DFT results

Within GW (G₀W₀@r2SCAN), the Pb3SnSe4 (110) surface in P4/mmm, no. 123 (9.1 Å thick film) is found to have a calculated Eg (direct) of 0.922 eV. the Cu2HgSiSSe3 (010) surface in Cm, no. 8 (8.0 Å thick film) was studied in HISS, where its calculated Eg (direct) equals 2.426 eV. Within r2SCAN+D3(BJ)-ATM, an isolated sheet of ZrS2Br2 in P-1, no. 2 (4-layer) is found to have a calculated Eg (direct) of 1.720 eV. An isolated sheet of At in Cmce, no. 64 (3-layer) was studied in HSE12s, where its calculated Eg (direct) equals 1.609 eV.